At the HSE level, a neutral In-on-As antisite (site 2 of 5) in InAl3As4 (space group P-4m2) (32-atom cell) shows a computed HOMO-LUMO energy gap ΔE<sub>HL</sub> of 0.000 eV.

At the HSE level, titanium monotelluride (space group I4<sub>1</sub>md) shows a computed HOMO-LUMO energy gap ΔE<sub>HL</sub> of 0.021 eV.

According to PBE0-1/3, Mg substituting for V in Ba3V2O8 (space group R-3m) (1 in 4) has a computed HOMO-LUMO energy gap ΔE<sub>HL</sub> of 3.356 eV, a net spin magnetic moment per cell of 3 Bohr magnetons and a maximum site-projected spin moment of 0.842 Bohr magnetons.

At the r²SCAN level, Cl substituting for S in Mg2AgGaS4 (space group I-42m) (1 in 16) shows a computed HOMO-LUMO energy gap ΔE<sub>HL</sub> of 0.527 eV.

According to OFR2, neutral H<sub>i</sub> in GaIn<sub>2</sub>P<sub>3</sub> (space group P-4m2) (24-atom cell) has a computed HOMO-LUMO energy gap ΔE<sub>HL</sub> of 0.000 eV.

At the rMS-RPBEl level, a neutral In vacancy (site 4 of 4) in In4Ga3As7 (space group P1) (28-atom cell) shows a computed HOMO-LUMO energy gap ΔE<sub>HL</sub> of 0.000 eV.

According to r²SCAN, a neutral Sb-on-As antisite (site 3 of 4) in In7P2As4Sb (space group R3m) (42-atom cell) has a computed HOMO-LUMO energy gap ΔE<sub>HL</sub> of 0.000 eV.

According to GGA-PBEsol, Ti<sub>V</sub> in a sheet of CdV<sub>2</sub>Br<sub>6</sub> (1 in 10) has a computed HOMO-LUMO energy gap ΔE<sub>HL</sub> of 0.214 eV.

At the LDA level, iridium incorporated on the bismuth sublattice in tetradymite-type Bi<sub>2</sub>Te<sub>2</sub>Se (substitution level 1/14) shows a computed HOMO-LUMO energy gap ΔE<sub>HL</sub> of 0.168 eV.

According to revTPSS, neutral V<sub>Ru</sub> in SnRu (space group Pm-3m) (32-atom cell) has a computed HOMO-LUMO energy gap ΔE<sub>HL</sub> of 0.000 eV.

At the HSE level, Nb<sub>Zn</sub> in zinc telluride (1 in 16) (remark: doubtful: the k-mesh, or the interpolation on it, may be too coarse) shows a computed HOMO-LUMO energy gap ΔE<sub>HL</sub> of 0.238 eV.

At the LC-ωPBE level, Cd<sub>Mn</sub> in lanthanum manganite (space group Pnma) (1 in 8) shows a computed HOMO-LUMO energy gap ΔE<sub>HL</sub> of 6.712 eV, a net spin magnetic moment per cell of 27 Bohr magnetons and a maximum site-projected spin moment of 4.334 Bohr magnetons.

At the GGA-PBEsol level, a neutral S-on-Cu antisite in CsCuS (space group Cmcm) (36-atom cell) shows a computed HOMO-LUMO energy gap ΔE<sub>HL</sub> of 0.000 eV.

At the GFN1-xTB (tight binding) level, Co<sub>Si</sub> (site 3 of 5) in SiGe (space group Pmm2) (1 in 16) shows a computed HOMO-LUMO energy gap ΔE<sub>HL</sub> of 0.000 eV.

According to GGA-PBEsol, a neutral Mn-on-Cl antisite in HMnOCl (space group Cmc21) (32-atom cell) has a computed HOMO-LUMO energy gap ΔE<sub>HL</sub> of 0.181 eV.

At the HSE level, neutral V<sub>Te</sub> (site 1 of 2) in HgPb<sub>5</sub>Te<sub>6</sub> (space group C2/m) (36-atom cell) shows a computed HOMO-LUMO energy gap ΔE<sub>HL</sub> of 0.048 eV.

According to HSE, Zn<sub>Bi</sub> in BiSn<sub>2</sub>LiSe<sub>4</sub> (space group P2/m) (1 in 4) has a computed HOMO-LUMO energy gap ΔE<sub>HL</sub> of 0.000 eV.

According to HISS+SOC, Cr<sub>Fe</sub> (site 2 of 2) in iron disilicide (space group Cmce) (1 in 8) has a computed HOMO-LUMO energy gap ΔE<sub>HL</sub> of 1.380 eV.

At the GGA-PBEsol level, Pb<sub>3</sub>S<sub>2</sub>Se (space group P4/mmm) shows a computed HOMO-LUMO energy gap ΔE<sub>HL</sub> of 0.092 eV.

At the HSE level, TiHfB<sub>4</sub> (space group I-4m2) shows a computed HOMO-LUMO energy gap ΔE<sub>HL</sub> of 0.000 eV.

At the LDA level, neutral V<sub>Sb</sub> in ScSbTe (space group I4/mmm) (30-atom cell) shows a computed HOMO-LUMO energy gap ΔE<sub>HL</sub> of 0.000 eV.

According to vdW-DF-cx, As<sub>N</sub> (site 4 of 4) in Al<sub>2</sub>Ga<sub>5</sub>N<sub>7</sub> (space group Imm2) (14.3% As) has a computed HOMO-LUMO energy gap ΔE<sub>HL</sub> of 0.000 eV.

At the HISS level, S<sub>Br</sub> in CdScCsBr<sub>6</sub> (space group P312) (1 in 18) shows a computed HOMO-LUMO energy gap ΔE<sub>HL</sub> of 2.555 eV, a net spin magnetic moment per cell of 1 Bohr magnetons and a maximum site-projected spin moment of 0.724 Bohr magnetons.

At the MS-B86bl level, a neutral Sn vacancy in a sheet of SnPtO4 (36-atom cell) shows a computed HOMO-LUMO energy gap ΔE<sub>HL</sub> of 0.297 eV.